Computed values

Zr3TaRe4 (space group Im-3m) / r²SCAN / G-modulus: 96 GPa / E-modulus: 253 GPa